Calculated properties

r2SCAN+rVV10 predicts that the 180-degree domain wall lying in (010) in ferroelectric Pca21 Hf0.5Zr0.5O2 (with the tetragonal pattern reversed and the polar layers in register, which is locally Pbca, cations ordered in planes that alternate along c, at +2% biaxial strain across the polar axis) (remark: not checked against measurements) has a theoretical band-gap energy (of a single domain, on the supercell's k-mesh) of 4.49 eV, a theoretical band-gap energy (with the walls, on the supercell's k-mesh) of 4.40 eV, a valence band edge relative to the single-domain value of -0.01 eV and a conduction band edge energy referenced to the single-domain conduction band edge of -0.09 eV.

r2SCAN+rVV10 gives single Al adatom on a free-standing h-BN monolayer containing a single N vacancy (where it lands from below) a Bader charge of Al of 1.01 e, a Hirshfeld magnetic moment of Al of 0.00 Bohr magnetons, a total magnetic moment of 0 Bohr magnetons and a distance of closest approach between Al and B atoms of 2.12 Å.

r2SCAN ΔSCF on r2SCAN+rVV10 geometries gives a C atom (bonded to 3 H and N, and to Ru of the surface; one of 4 alike) of intact adsorbed Ta(NMe2)5 on RuAl(110) (clean surface) (coverage 1.00 per nm²) (remark: its lab check passed, but had no case like this; at best metastable, as a reacted form is lower) a C 1s core-level binding energy (CLBE, Fermi-level reference, aligned to one measured peak) of 285.05 eV.

r2SCAN-D4//PBE0-D3(BJ) gives the gas-phase reaction Ge(OtBu)4 + NH3 → Ge(NH2)(OtBu)3 + tBuOH (remark: not checked against measurements; the barrier from the reactants' complex may be much higher) a single-step enthalpy of the transition state relative to separated reactants at 298 K of 97.8 kJ mol⁻¹.

scalar-relativistic r2SCAN predicts that a two-atom system of uncharged Si and Ru in free space (lowest electronic state found) has a highest occupied molecular orbital (HOMO) energy at r = 0.5 Å of -4.16 eV, a highest occupied molecular orbital (HOMO) energy at r = 0.6 Å of -4.80 eV, a highest occupied molecular orbital (HOMO) energy at r = 0.7 Å of -4.98 eV, a highest occupied molecular orbital (HOMO) energy at r = 0.8 Å of -4.53 eV, a highest occupied molecular orbital (HOMO) energy at r = 0.9 Å of -4.06 eV and a highest occupied molecular orbital (HOMO) energy at r = 1 Å of -3.72 eV.

r²SCAN predicts that Si on Ga's site next to a vacancy of Ga in beta-Ga2O3 (C2/m) (in the lowest form on its migration path) (remark: depends on the cell's size; a rival form or path lies close; not checked against measurements) has a lowest principal elastic dipole moment at charge -2 and EF = Ev (positive sign: defect expands the lattice) of -20.9 eV, a middle eigenvalue of the elastic dipole tensor, charge state -2, EF at the valence band maximum (positive for lattice expansion) of -0.7 eV and a maximum eigenvalue of the elastic dipole tensor Pij for q = -2 and EF = E_VBM (positive = expansive) of 2.6 eV.

r2SCAN-D4//ωB97X-D3(BJ) predicts that the gas-phase dissociative electron attachment e⁻ + MoCp(allyl)(CO) → MoCp(CO)⁻ + allyl (remark: not checked against measurements; a ground state's spin is unsure) has a thermochemical onset at 0 K of 2.34 eV.

LDA on r2SCAN+rVV10 geometries gives w-GaN with a 180° domain wall on (11-20) (the armchair inversion boundary, at +3% biaxial strain across the polar axis) (remark: not checked against measurements) an EDW of 333.2 mJ/m² and a ΔE‡ for a one-step displacement of the whole domain wall, per wall area of 259.2 mJ/m².

HISS gives oxygen interstitial (O_i) in amorphous Ga-Zn oxide with Ga:Zn = 1:5 (at a site where it rests at charge 0 as a peroxide ion, with O bonded to Zn at 1.99 Å, Zn at 2.02 Å, and O bonded to Zn at 2.05 Å, Zn at 2.12 Å, Fermi level at the conduction band minimum, against ½O2) (remark: a learned potential made the glass; not checked against measurements, and a related check on crystals missed; one site in one model) a defect formation energy, q = 0 of 0.61 eV and a defect formation energy, q = -2 of -2.72 eV.

ωB97M-V/C-PCM//B3LYP-D4 gives HF-induced Ge-H cleavage in Ge(GeH3)F2-H (Ge cluster model, aqueous) (3 further explicit waters, etchant at 1 mol/L, associative path) (remark: this method missed its lab check; ωB97M-V's barriers for Ge and SiGe are far above those from measured etch rates) a Gibbs energy of activation at 25 °C taken as the largest increase from the reactants or any preceding minimum of 118.8 kJ mol⁻¹ and a base-10 logarithm of the per-bond Eyring rate in s⁻¹ at 25 °C and an etchant concentration of 1 mol L⁻¹ of -8.0.

CCSD(T)//ωB97X-D3(BJ) predicts that Cl-atom loss on electron ionization of gaseous InHCl2 (products: InHCl⁺ + Cl + 2 e⁻) (remark: not checked against measurements) has a thermochemical onset at 0 K of 11.31 eV.

LAK on r2SCAN geometries predicts that an O atom (bonded to 2 In and 1 Zn; 3.29 Å from the defect) at an O vacancy (charge +2; the missing O was bonded to 3 In and 1 Zn; nearest metals In at 2.3 Å, In at 2.4 Å, In at 2.4 Å, Zn at 2.7 Å and Ga at 3.6 Å) in amorphous In-Ga-Zn oxide (In:Ga:Zn = 4:1:1) (remark: such values missed their lab check; a learned potential made the glass; includes a lasting rearrangement of the glass) has a ¹⁷O quadrupole coupling constant (C_Q) of 4.31 MHz.